Computed values

With SevenNet-0+D3(BJ) (machine-learned potential), we obtain for Rb₂SrSnS₄ [I4̄2m, tetragonal] an atomic volume of 28.5 Å³/atom.
With rVV10, we obtain for Hf₂SnSSe₅ [Cm, monoclinic] a unit-cell parameter a of 6.678 Å, a cell length b of 11.43 Å, a lattice parameter c of 6.135 Å, a density of 6.399 g/cc, an average distance from each atom to its closest neighbor of 2.652 Å and a conventional unit-cell parameter β of 90.62 °.
Calculations on ZnY₂O₄ [Fd3̄m, cubic] with rSCAN yield an electron band mass of 0.37 m_0.
Calculations on ScAlB₄ [P6/mmm, hexagonal] (2/2 SL) with r²SCAN+D3(BJ) yield a calculated band gap Eg of 0.00 eV.
With DFT (PBEsol), we obtain for MoPt2Au2 [P-3m1] an atomic volume of 15.9 Å³/atom.
Calculations on K₂NaBi [P6₃/mmc, hexagonal] (-3% equibiaxial strain in (0001)) with r2SCAN meta-GGA (remark: without LO-TO splitting) yield a highest phonon wavenumber at q = 0 (without LO–TO splitting) of 167 cm-1.
Calculations on K2Ta2SeS3 [P3m1] with HSE06 hybrid DFT (remark: doubtful: it includes the strain energy of another functional's geometry) yield a formation energy of -1.20 eV atom⁻¹.
With PET-OMat-S (machine-learned potential), we obtain for BaCaZnSb₂ [Cmc2₁, orthorhombic] a lowest optical phonon frequency at Γ (imaginary shown as negative) of 46.37 cm-1, a lattice thermal conductivity (κxx + κyy + κzz)/3 at room temperature of 1.391 W/(m K) and a κl,avg (300 K, no isotope scattering) of 1.401 W/(m K).
Calculations on Re2Al [I4/mmm] with DFT (PBEsol) yield an atomic volume of 14.1 Å³/atom.
With HISS, we obtain for HfPt2Cu [I4/mmm] a N(E) within ~0.2 eV of EF of 0.291 states/eV per atom and a mean Fermi velocity ⟨vF⟩ of 7.409 10⁵ m/s.
Calculations on ordered Hg₀.₄Zn₀.₆S₀.₆Se₀.₄ [R3m, rhombohedral] with Stillinger-Weber (force field) yield an elastic stiffness constant C44 of 25.46 GPa, a Poisson's ratio νH in the Hill approximation of 0.343, a polycrystalline longitudinal sound velocity of 4.177 km s⁻¹, an isotropic aggregate VS of 2.042 km s⁻¹ and a Debye temperature (elastic) of 240.5 K.
With SCAN, we obtain for CaNiRuGe2 [I-4m2] a N(E) within ~0.2 eV of EF of 0.326 states/eV per atom.
With r²SCAN+D4, we obtain for K3RbCl4 [Cmmm] an ε(0) of 4.8.
With PET-MAD-S 1.6 (machine-learned potential), we obtain for LaRhAsF [P4/nmm] a lowest optical phonon frequency at Γ (imaginary shown as negative) of 80.26 cm-1.
Calculations on Ag2PbSiS2Se2 [Fmm2] with r2SCAN meta-GGA yield a calculated band gap Eg of 1.34 eV.
With r2SCAN meta-GGA, we obtain for Sc₂In₂N [R3̄m, rhombohedral] a formation energy of -1.06 eV atom⁻¹.
With HSE06 hybrid DFT, we obtain for Cs4Ca2TeS3 [Cm] a formation energy of -1.51 eV atom⁻¹.
Calculations on Ta₅ZrC₃ [P3m1, trigonal] with MACE-MPA-0 (machine-learned potential) yield a lowest optical phonon frequency at Γ (imaginary shown as negative) of 39.29 cm-1.
Calculations on MgAuSb [F4̄3m, cubic] with r2SCAN meta-GGA yield a density of 8.376 g/cc, an average distance from each atom to its closest neighbor of 2.806 Å, a unit-cell parameter a of 6.479 Å and a ⟨dNN⟩ (Au site, 8-fold coordination) of 2.806 Å.
Calculations on Cd₂ZnSeTeS [Cc, monoclinic] with DFT (PBEsol) yield an electron band mass of 0.09 m_0.
Calculations on Cs₂POF₅ [I4mm, tetragonal] with AM05 yield an electron band mass of 0.55 m_0.
Calculations on MgGa₂Te₄ [P4̄2m, tetragonal] with DFT (PBEsol) (remark: without LO-TO splitting) yield a highest phonon wavenumber at q = 0 (without LO–TO splitting) of 271 cm-1.
With rev-vdW-DF2, we obtain for stibnite Sb₂S₃ [Pnma, orthorhombic] (remark: doubtful: it includes the strain energy of another functional's geometry) a formation energy of -0.39 eV atom⁻¹. In experiments on it, the formation enthalpy is -36 kcal/mol (298 K).
With PET-OMat-S (machine-learned potential), we obtain for Lu2RhNi3 [R-3m] a lowest optical phonon frequency at Γ (imaginary shown as negative) of 89.04 cm-1.